## InGa3Al2P6(100) surface (space group No. 5), film 5.9 angstroms in thickness
HSE06 results
computed electronic band gap: 1.18 eV

## LaPd2Ga(10-10) surface (space group No. 194), film 3.8 angstroms in thickness
r2SCAN results
computed electronic band gap: 0.00 eV